Simulation summary

When Ni5CoSi3 [I-4m2] (in the CoPt5Si3 lattice) is calculated with PBEsol, the calculated band gap is 0.0 eV.

We ran HSE06 on Al2HfF8 [C2/m] and found that its minimum first-shell distance around Hf is 1.995 Å and its maximum first-shell Hf–neighbour separation r_max is 1.999 Å.

We ran SOGGA11 on SnPbSeTe [Amm2] (remark: doubtful: it includes the strain energy of another functional's geometry) and found that its formation energy per atom is -0.4 eV/atom.

We ran AM05 on Al3Ni2Co3Ti2 [P4mm] and found that its net spin moment is 0.0 Bohr magnetons per atom.

When YZr2Se4 [P2/m] is calculated with r²SCAN, the mean atomic volume is 25 Å³ per atom.

We ran HSE06 on Ga5P2AsSb2 [I-4m2] and found that its calculated smallest direct gap is 1.052 eV and its optical transition energy (median) is 4.466 eV.

When gallium(III) arsenide [Cmcm] is calculated with HSE06, the density of electronic states g(E) within roughly 0.4 eV on either side of the Fermi level is 0.274 states/eV per atom.

We ran PBEsol on SnNa2BrI3 [I4mm] and found that its electron effective mass m* is 0.14 m_e.

When CuRbSe [P63/mmc] is calculated with PBEsol, the bulk modulus is 39 GPa.

We ran r²SCAN on YCu2Sn2 [P4/nmm] (-2% biaxial strain in the (001) plane) and found that its cell length a is 4.255 Å, its c lattice constant is 10.99 Å, its density is 7.569 g/cm3, its average nearest-neighbor distance is 2.682 Å, its minimum first-shell distance around Sn is 2.484 Å and its maximum first-shell Sn–neighbour separation r_max is 2.642 Å.

When lanthanum orthoferrite [Imma] is calculated with LDA, the net spin moment is 0.7 Bohr magnetons per atom. Experimentally, LaFeO3 (orthorhombic perovskite, Pnma) has a saturation moment per atom of 0.0088 μB (single crystal, in a saturating field, weak ferromagnetic moment of canted antiferromagnet).

When TaSnTiS6 [P3m1] (+1% [11-20] uniaxial strain) is calculated with N12, the density of electronic states g(E) within roughly 0.2 eV on either side of the Fermi level is 0.329 states/eV per atom.

We ran LDA on PtHf3Se8 [P-3m1] (-3% equibiaxial strain in (0001)) and found that its density of electronic states g(E) within roughly 0.4 eV on either side of the Fermi level is 0.153 states/eV per atom.

We ran optB88-vdW on VS2H [R3m] and found that its electron effective mass m* is 0.97 m_e.

We ran PET-MAD-S 1.6 (machine-learned potential) on ZnGa2SnN4 [Pm] and found that its isotropic shear modulus μ (Hill approximation) is 86.27 GPa, its VRH-averaged elastic modulus E is 220.3 GPa, its Poisson's ratio (Voigt–Reuss–Hill average) is 0.277, its isotropic aggregate V_P is 6.641 km/s, its speed of sound (shear waves, polycrystal) is 3.689 km/s and its elastic Debye temperature θ_D is 528.1 K.

When Al5Ni2Co2Rh [P4/mmm] is calculated with LAK (remark: doubtful: it includes the strain energy of another functional's geometry), the formation energy per atom is -0.6 eV/atom.

When hafnium germanate [I-4m2] is calculated with HSE06 (remark: doubtful: two programs disagree under PBEsol), the formation energy per atom is -2.6 eV/atom.

When bixbyite indium(III) oxide is calculated with r²SCAN, the calculated smallest direct gap is 1.626 eV. Experimentally, In2O3 (Ia-3) has an optical gap of 3.75 eV (cubic bixbyite).

When ZrMnY2S6 [R3] (parallel spin configuration) is calculated with DD-RSH-CAM, the calculated band gap is 2.5 eV.

When SnZrTiSe6 [P312] is calculated with rev-vdW-DF2 (remark: without LO-TO splitting), the top zone-centre optical mode is 254 1/cm.

When ordered Zr0.5Ti0.5Te2 [P2/m] is calculated with r2SCAN+D3(BJ), the calculated band gap is 0.0 eV.

We ran MS-PBEl on Ru3TaO8 [C2/m] (under an applied pressure of 5 GPa) and found that its mean atomic volume is 11 Å³ per atom.

We ran r2SCAN+D3(BJ) on Mo2NbSnS8 [Amm2] (-1.6% uniaxial strain along [001]) and found that its cell length a is 12.17 Å, its b is 6.827 Å, its c lattice constant is 11.29 Å, its density is 4.674 g/cm3, its average nearest-neighbor distance is 2.434 Å and its minimum first-shell distance around Sn is 2.537 Å.

When MnGeS3 [Cmcm] is calculated with LDA+U, the net spin moment is 0.8 Bohr magnetons per atom.

When Sc4PSe3 [I4/mmm] is calculated with BEEF-vdW, the mean atomic volume is 20 Å³ per atom.

When CaAg [Pm-3m] is calculated with rSCAN, the density of electronic states g(E) within roughly 0.2 eV on either side of the Fermi level is 0.745 states/eV per atom and the ⟨v_F⟩ is 6.389 10⁵ m/s.

We ran MACE-MPA-0 (machine-learned potential) on Zr7Y [Immm] and found that its bulk modulus is 78 GPa.

When Cr7Si [Pm-3] is calculated with LDA, the formation energy per atom is -0.1 eV/atom.

When Co3MnHf2 [P63/mmc] is calculated with r²SCAN (remark: not the ground state), the cell length a is 4.985 Å, the c lattice constant is 7.831 Å, the density is 11.60 g/cm3 and the average nearest-neighbor distance is 2.557 Å.

When tungsten dioxide [Pbca] is calculated with TASK, the reflectance R at λ = 589 nm is 28.81 %, the index of refraction at 589 nm is 2.901, the extinction coefficient at 589 nm is 1.040, the index of refraction at 193 nm is 1.602 and the extinction coefficient at 193 nm is 1.163.

When ZnFeMnV [F-43m] is calculated with MS-PBEl (remark: doubtful), the formation energy per atom is -0.1 eV/atom.

We ran OFR2 on CoRu5W2 [Amm2] and found that its calculated band gap is 0.0 eV.